First-principles data

[optB88-vdW//r2SCAN+rVV10] W(110)-(2×1)-O (0.5 ML, threefold hollow sites), reaction Ru(tmm)(CO)3 → Ru(CO)3* + tmm* (Ru(tmm)(CO)3 = tricarbonyl(trimethylenemethane)ruthenium), simulation cell cross-section 1.13 nm² (remark: r2SCAN+rVV10 missed its lab check on barriers; a bond of the adsorbed molecule is much longer than in the gas; a lower, reacted state exists; a structure isn't fully relaxed; the saddle covers only part of the step; the saddle may be that of another motion): activation barrier (from the adsorbed state) = 0.84 eV
[r2SCAN+rVV10] clean TiN(100), reaction [I]* + Ru(EtCp)2 → EtCp* + [I]Ru(EtCp)* (Ru(EtCp)2 = bis(ethylcyclopentadienyl)ruthenium) at a full inhibitor layer of iodoethane (bound by EtI → C2H5* + I*; 1.7 per nm²), less one molecule per cell,, simulation cell cross-section 1.78 nm²: Bader charge of the reacting Ti atom at the transition state = 1.87 e, Bader charge of the reacting I atom at the transition state = -0.64 e, Bader charge of the reacting Ru atom at the transition state = 0.67 e
[r2SCAN+rVV10] a-SiO2 with a surface OH coverage of 4.1 per nm², reaction O-[C5H10F3Si]* + HfCl4 → O-HfCl3* + [C5H10F3Si]Cl at a full inhibitor layer of (dimethylamino)dimethyl(3,3,3-trifluoropropyl)silane (bound by SiMe2(C2H4CF3)(NMe2) + H* → SiC5H10F3* + C2H7N; 2.1 per nm²), less one molecule per cell,, simulation cell cross-section 1.45 nm² (remark: one patch of a glass that a learned potential made; the slab has a lower form): Bader charge of the reacting O atom at the transition state = -1.61 e, Bader charge of the reacting Si atom at the transition state = 2.90 e, Bader charge of the reacting Hf atom at the transition state = 2.54 e, Bader charge of the reacting Cl atom at the transition state = -0.66 e
[transition-state theory on r2SCAN+rVV10] Mo native oxide, modeled as a-MoO3 with 4.1 OH/nm², reaction O-H* + Ru(EtCp)2 → O-Ru(EtCp)* + EtCpH (Ru(EtCp)2 = bis(ethylcyclopentadienyl)ruthenium) at a full inhibitor layer of butanethiol (bound by BuSH + OH* → C4H9S* + H2O; 4.1 per nm²), less one molecule per cell,, 1.46 nm² periodic slab, gas held at 10 Pa (remark: not checked against measurements; a spectator ligand has slipped on or left its metal; from a constrained structure, not a true saddle; its electronic state is in doubt; one patch of a glass that a learned potential made; other bonds change too; with estimated vibrations): log10 of the reverse rate constant in s⁻¹ (250 °C) = 9.8
[transition-state theory on rev-vdW-DF2//r2SCAN+rVV10] pristine Cu(111), reaction C7H5O2* → C7H5O* + O* at a full inhibitor layer of benzoic acid (bound by PhCOOH → C7H5O2* + ½ H2; 5.4 per nm²), simulation cell cross-section 1.48 nm² (remark: r2SCAN+rVV10 missed its lab check on layers' densities and losses; other bonds change too; with estimated vibrations): Arrhenius activation energy of the forward reaction (250 °C) = 2.30 eV, log10 of the rate constant of the forward reaction in s⁻¹ (250 °C) = -8.9, log10 of the forward rate per site in s⁻¹, ignoring the reverse reaction (250 °C) = -8.9
[optB88-vdW//r2SCAN+rVV10] a-HfO2 with a surface OH coverage of 6.7 per nm², reaction [C2H5O]* + Hf(NEtMe)4 → NEtMe* + [C2H5O]Hf(NEtMe)3 (Hf(NEtMe)4 = tetrakis(ethylmethylamido)hafnium) at a full inhibitor layer of ethanol (bound by EtOH + OH* → C2H5O* + H2O; 5.9 per nm²), less one molecule per cell,, simulation cell cross-section 1.19 nm² (remark: not checked against measurements; crowded by its periodic images; from a constrained structure, not a true saddle; one patch of a glass that a learned potential made): activation barrier (from the adsorbed state) = 2.13 eV
[transition-state theory on optB88-vdW//r2SCAN+rVV10] pristine Ru(0001), reaction RuO4 → RuO3* + O* at a full inhibitor layer of 1-hexyne (bound by BuCCH → C6H9* + ½ H2; 6.3 per nm²), 1.57 nm² periodic slab, gas held at 10 Pa (remark: not checked against measurements; a higher saddle may lie on the way; from a constrained structure, not a true saddle; its electronic state is in doubt; other bonds change too; the adsorbed precursor is ionized, so this holds only at about one per cell; the top may be a constrained point on the way into the layer; the top of the way in, as none of the reaction's own was located; with estimated vibrations): log10 of the net rate per site in s⁻¹, ignoring competing reactions (150 °C) = -24.5, log10 of the net rate per site in s⁻¹, ignoring competing reactions (250 °C) = -19.7, log10 of the net rate per site in s⁻¹, ignoring competing reactions (350 °C) = -16.4
[transition-state theory on optB88-vdW//r2SCAN+rVV10] pristine Rh(111), tricarbonyl(trimethylenemethane)ruthenium adsorbed on a full inhibitor layer of aniline (bound by aniline → C6H6N* + ½ H2; 3.0 per nm²), 0.99 nm² periodic slab, gas held at 10 Pa (remark: not checked against measurements; its electronic state is in doubt; r2SCAN+rVV10's magnetism here may be an artefact; with estimated vibrations): log10 of the equilibrium fractional coverage by the intact molecule, ignoring reactions (250 °C) = -5.7
[transition-state theory on rev-vdW-DF2//r2SCAN+rVV10 (no better than guessing on published processes)] bare Ru(0001) versus hydroxylated monoclinic HfO2(-111), with 2.3 terminal OH and 2.3 bridging OH per nm², initial uptake of tricarbonyl(2,3-dimethylbutadiene)ruthenium with no inhibitor, precursor partial pressure 10 Pa (remark: this method missed its lab check on sticking probabilities; first steps on ideal surfaces, not a film's selectivity; the limits are for a further step that takes 1 s or no time; this approach missed its lab check on selectivity; uptake on Ru(0001) may be too high): lower limit of log10 of the uptake rate on Ru(0001) over that on crystalline HfO2 (150 °C) = 7.3, lower limit of log10 of the uptake rate on Ru(0001) over that on crystalline HfO2 (250 °C) = 7.3, lower limit of log10 of the uptake rate on Ru(0001) over that on crystalline HfO2 (350 °C) = 7.2, upper limit of log10 of the uptake rate on Ru(0001) over that on crystalline HfO2 (150 °C) = 13.9, upper limit of log10 of the uptake rate on Ru(0001) over that on crystalline HfO2 (250 °C) = 13.0, upper limit of log10 of the uptake rate on Ru(0001) over that on crystalline HfO2 (350 °C) = 11.8
[transition-state theory on r2SCAN+rVV10] pristine Mo(110), reaction [C8H18O3P]* + Mo(CO)6 → [C8H18O3P]Mo(CO)5* + CO at a full inhibitor layer of octylphosphonic acid (bound by OctPO3H2 → PC8H18O3* + ½ H2; 5.9 per nm²), 1.54 nm² periodic slab, gas held at 10 Pa (remark: not checked against measurements; from a constrained structure, not a true saddle; with estimated vibrations): Arrhenius activation energy of the reaction from the adsorbed state (250 °C) = 11.64 eV, log10 of the prefactor of the reaction from the adsorbed state in s⁻¹ (250 °C) = 9.0, log10 of the rate constant of the reaction from the adsorbed state in s⁻¹ (250 °C) = -103.1, log10 of the reaction probability per collision (250 °C) = -117.0
[optB88-vdW//r2SCAN+rVV10] non-crystalline Si3N4 with 4.3 surface NH2 and 4.3 surface NH per square nanometer, HfCl4 adsorbed on a full inhibitor layer of pinacolborane (bound by HBpin + H* → BC6H12O2* + H2; 1.7 per nm²), simulation cell cross-section 1.16 nm² (remark: not checked against measurements; one patch of a glass that a learned potential made; the slab has a lower form): molecular adsorption energy (negative if bound) = -1.62 eV
[transition-state theory on ωB97M-V//r2SCAN+rVV10] hydroxylated monoclinic ZrO2(-111), with 4.5 bridging OH per nm², carrying the product of O-H* + MoCp2H2 → O-MoH2(C5H5)* + CpH, reaction MoH2(C5H5)* + H2 → MoH3(C5H5)* + H* (with that H on an atom that held the fragment), 1.33 nm² periodic slab, gas held at 10 Pa (remark: not checked against measurements; a higher saddle may lie on the way; an unconfirmed saddle; from a constrained structure, not a true saddle; the product can fall back, so it assumes a further step that takes 1 s): log10 of the net rate per site in s⁻¹, ignoring competing reactions (150 °C) = -1.9, log10 of the net rate per site in s⁻¹, ignoring competing reactions (250 °C) = -2.9, log10 of the net rate per site in s⁻¹, ignoring competing reactions (350 °C) = -4.1, log10 of the net rate per site in s⁻¹, ignoring competing reactions (450 °C) = -5.0
[transition-state theory on r2SCAN+rVV10] pristine Pt(111), MoO2Cl2 adsorbed on a full inhibitor layer of pyridine (bound by pyridine → C5H4N* + ½ H2; 4.2 per nm²), less one molecule per cell,, 1.67 nm² periodic slab, gas held at 10 Pa (remark: not checked against measurements; with estimated vibrations): log10 of the equilibrium fractional coverage by the intact molecule, ignoring reactions (400 °C) = -1.2
[transition-state theory on HSE06-D3(BJ)//r2SCAN+rVV10] a-Al2O3 with a surface OH coverage of 7.2 per nm², MoCl5 adsorbed on a full inhibitor layer of FC6H4NH2 (bound by FC6H4NH2 + OH* → C6H5NF* + H2O; 3.6 per nm²), less one molecule per cell,, 1.11 nm² periodic slab, gas held at 10 Pa (remark: not checked against measurements; one patch of a glass that a learned potential made; the slab has a lower form; with estimated vibrations): log10 of the equilibrium fractional coverage by the intact molecule, ignoring reactions (400 °C) = -2.6
[optB88-vdW//r2SCAN+rVV10] amorphous TiO2 at 4.1 OH·nm⁻² bearing the O-MoH(C5H5)2* species left when Cp2MoH2 reacts with O-H* and gives off H2, reaction MoH(C5H5)2* + H2 → MoH2(C5H5)* + CpH, simulation cell cross-section 1.46 nm² (remark: not checked against measurements; a lower path may exist; one patch of a glass that a learned potential made; the adsorbed and transition states count from slightly different forms of the surface; the reference surface relaxed to a lower form; the surface rearranged as it relaxed): activation barrier (from the adsorbed state) = 1.67 eV
[transition-state theory on r2SCAN+rVV10] amorphous Si2N2O with 1.7 NH2, 3.4 OH and 3.4 NH per nm², reaction N-H* + MoCl5 → N-MoCl4* + HCl, 1.18 nm² cell, gas at 10 Pa (remark: this method missed its lab check on sticking probabilities; its edge-sharing tetrahedra may be unusually reactive; one patch of a glass that a learned potential made; the slab has a lower form; with estimated vibrations): log10 of the reaction probability per collision (250 °C) = -0.7
[r2SCAN+rVV10] clean CoSi2(111) terminated by a Si-Co-Si trilayer, reaction MoO2Cl2 → MoO2Cl* + Cl* at a full inhibitor layer of butanethiol (bound by BuSH → C4H9S* + H*; 3.6 per nm²), less one molecule per cell,, simulation cell cross-section 1.10 nm²: Bader charge of the reacting Mo atom at the transition state = 1.81 e, Bader charge of the reacting Cl atom at the transition state = -0.65 e
[r2SCAN+rVV10] pristine Ir(111), Mo(CO)6 adsorbed, simulation cell cross-section 1.02 nm²: change in the cell's dipole moment on adsorption (positive if its positive end points outward) = 0.20 e Å, change in work function on adsorption = -0.36 eV, zero-point correction to the adsorption energy = 0.01 eV